Simulation summary

Calculations on the (100) tetragonal ZnLiRbO2 surface (I-4m2) (slab thickness = 3.5 Å) with HISS (remark: doubtful: it includes the strain energy of another functional's geometry) yield a surface energy σ of 0.52 J/m2.
With BEEF-vdW, we obtain for Y substituting for Hf in Hf2TiSe4Te2 (C2/m) (1 in 6) a DOS within ~0.4 eV of EF of 0.295 states/eV per atom.